Crystal & Case & Theory & Remark & Result \\
\hline
gas-phase reaction InMe2(NHiPr) → InMe2(NH2) + propene & - & ωB97M-V//PBE0-D3(BJ) & not checked against measurements & reaction enthalpy at 298 K 63.0 kJ/mol; Gibbs energy of reaction at 298 K and 1 bar 9 kJ/mol; Gibbs energy of reaction at 500 K and 1 bar -30 kJ/mol; Gibbs energy of reaction at 700 K and 1 bar -69 kJ/mol \\
coincidence interface of RuAl(110) with Al-terminated α-Al2O3(0001) & domain-matched at 8:5 surface unit cells, 0° twist, Al2O3 carrying strains of 2.3% and 0.3% & DFT (PBEsol) & not checked against measurements; an idealized interface; a lower structure may exist; the conductor's atoms have changed the termination; the interface was relaxed in a higher electronic state; its electronic or magnetic state is unsure & work of cleaving inside the RuAl, leaving its interfacial layer attached 4.59 J/m² \\
gaseous (hexafluoroacetylacetonato)(vinyltrimethylsilane)copper (Cu(hfac)(vtms)) & Cu atom (bonded to 2 O and 2 C), isolated, in vacuum & RPBE ΔSCF on r2SCAN+rVV10 geometries & its lab check passed, but lacked some of these elements; its calibration, in a metal, may not carry over; less sure for a transition metal in a compound & core-level Cu 2p3/2 binding energy (from the vacuum level, calibrated to one measured line) 939.55 eV \\
interstitial molecular O2 in amorphous In-Ga-Zn-O with In:Ga:Zn of 5:1:3 & void-adjacent site where it sits as triplet O2 in charge state 0, neither O bonded to a metal, EF at the CBM, relative to O2 gas & hybrid DFT (HSE06) & a learned potential made the glass; not checked against measurements, and a related check on crystals missed; without dispersion; one site in one model & formation energy (charge 0) 0.83 eV; formation energy (charge -1) 0.43 eV \\